compound & system & method & mean length of the Pb atom's bonds to the host (in the sixth atomic layer) [Å] & mean length of the Pb atom's bonds to the host (in the ninth atomic layer) [Å] \\
\hline
(001)-oriented silicon strained −3.0% in plane, with its 2×1 surface capped by hydrogen & neutral Pb atom on Si's site, periodic cell with a 2.22 nm² cross section & r2SCAN+rVV10 & 2.55 & 2.54 \\